Computed values

Compound; Method; Calculated band gap [eV]; measured
zinc-blende aluminum nitride; GW (G0W0@PBE); 4.78; band gap 5.34 eV (zinc blende, indirect)